First-principles data

crystal; case; method; remark; ΔEB(Zn 1s, initial state) with respect to the pristine-film Zn average [eV]; initial-state Zn 1s core-level shift (CLS) from the same atom's binding energy in the pristine structure [eV]
a-Ga-Zn-O (cation ratio Ga:Zn = 1:1); "Zn atom (bonded to 4 O; 2.22 Å from the defect) at interstitial H (charge -1; as a hydroxyl; nearest metals Zn at 2.2 Å, Zn at 2.3 Å, Zn at 2.4 Å, Zn at 2.5 Å and Zn at 2.8 Å)"; r²SCAN; "not checked against measurements; a learned potential made the glass; metals trap two of the electrons; includes a lasting rearrangement of the glass; without the cell's charged background, about 0.2 eV higher per unit of positive charge; with the core hole its sign may differ"; 0.10; 0.04